Cs2AgF6 (cesium silver fluoride) in I4/mmm, spin-restricted | r2SCAN+rVV10 | formation enthalpy -2.04 eV per atom
CoAs2 in P21/c | r2SCAN meta-GGA | formation enthalpy -0.27 eV per atom; vs experiment: formation enthalpy = -92.1 kJ/mol